{"compound": "methyl-terminated amorphous SiO₂ with residual OH (2.8 Si-CH₃ and 1.4 OH per nm²), a model of SiOCH", "system": "reaction [C2H3O2]* + RuCpEt(CO)2 → [C2H3O2]Ru(C5H5)Et(CO)* + CO (RuCpEt(CO)2 = dicarbonyl(cyclopentadienyl)(ethyl)ruthenium) at a full inhibitor layer of acetic acid (bound by AcOH + OH* → C2H3O2* + H2O; 0.7 per nm²), A = 1.45 nm², P = 10 Pa", "method": "transition-state theory on r2SCAN+rVV10", "remark": "not checked against measurements; an unconfirmed saddle; one patch of a glass that a learned potential made; the slab may have a lower form; with estimated vibrations", "log10 of net reaction events per site per second at 150 °C, disregarding competing reactions": -25.3, "log10 of net reaction events per site per second at 250 °C, disregarding competing reactions": -20.8, "log10 of net reaction events per site per second at 350 °C, disregarding competing reactions": -17.7}